{"formula": "CsI", "case": "(110) film, about 11 Å thick", "xc": "GGA-PBE", "ionization potential [eV]": 5.16}
{"formula": "(100)-oriented ordered Ga0.25Al0.75N surface", "sg": "Pmn2_1", "case": "6.3 Å film", "xc": "GGA-PBE", "ionization potential [eV]": 5.87}
{"formula": "CuInTe2 (copper indium ditelluride)", "sg": "I-42d", "case": "(110) surface plane, 4.4 Å film", "xc": "GGA-PBEsol", "ionization potential [eV]": 4.84}
{"formula": "monoclinic InGaO3", "sg": "C2/m", "case": "(100) surface, 12.9 Å film", "xc": "GGA-PBE", "ionization potential [eV]": 6.67}
{"formula": "(10-10)-oriented PbCdS2 surface", "sg": "R-3m", "case": "6.9 Å film", "xc": "PBE0@PBE", "ionization potential [eV]": 6.27}
{"formula": "(010)-oriented ordered GeS0.2Se0.2Te0.6 surface", "sg": "Cm", "case": "6.2 Å film", "xc": "PBE0@PBE", "ionization potential [eV]": 5.55}
{"formula": "InP", "case": "(110) film, about 12 Å thick, with Sb for the outermost P", "xc": "GGA-PBE", "ionization potential [eV]": 4.20}
{"formula": "GeSiO4", "sg": "C2221", "case": "(110) surface, 10.2 Å film", "xc": "PBE+D3", "remark": "doubtful: a label or description may not fit the structure that was computed", "ionization potential [eV]": 8.33}
{"formula": "ordered Sn0.5Ge0.5Se2", "case": "nanosheet", "xc": "SCAN", "ionization potential [eV]": 5.99}
{"formula": "(010)-oriented ordered Sn0.25Si0.25Ge0.5 surface", "sg": "Fmm2", "case": "14.8 Å film, hydrogen-capped", "xc": "PBE+D3", "ionization potential [eV]": 4.42}
{"formula": "(11-20)-oriented MgHg2S3 surface", "sg": "P3m1", "case": "6.2 Å film", "xc": "r²SCAN", "ionization potential [eV]": 5.97}
{"formula": "(11-20)-oriented CuPt-ordered Ga0.5Al0.5As surface", "case": "4.0 Å film", "xc": "GGA-PBEsol", "ionization potential [eV]": 5.45}
{"formula": "(100)-oriented ordered In0.6Ga0.4As surface", "sg": "Imm2", "case": "8.4 Å film", "xc": "WC", "ionization potential [eV]": 4.90}
{"formula": "(11-20)-oriented ordered Ga0.5Al0.5As0.75Sb0.25 surface", "sg": "R3m", "case": "8.3 Å film", "xc": "GGA-PBE", "ionization potential [eV]": 5.00}
{"formula": "(010)-oriented Hg3S2Se surface", "sg": "Cm", "case": "19.0 Å film", "xc": "HSE", "ionization potential [eV]": 5.84}
{"formula": "SnO (stannous oxide)", "sg": "Pmn2_1", "case": "nanosheet, 1 layer", "xc": "HSE06@PBE", "ionization potential [eV]": 6.03, "measured": "SnO (P4/nmm): ionisation energy = 4.65 eV (film, p-type, measured in air, photoelectron spectroscopy in air)"}